gas-phase reaction AlH2Br → AlH2 + Br; a collision-limit estimate on ωB97M(2)//PBE0-D3(BJ) with Lindemann falloff (remark: not checked against measurements); log10 of the upper-bound first-order rate constant (s⁻¹) at 300 °C under 100 Pa of N$_{2}$: -27.0
gas-phase reaction HfF4 → HfF3 + F; a collision-limit estimate on r2SCAN-D4//PBE0-D3(BJ) with Lindemann falloff (remark: not checked against measurements); log10 of the upper-bound first-order rate constant (s⁻¹) at 300 °C under 100 Pa of N$_{2}$: -42.9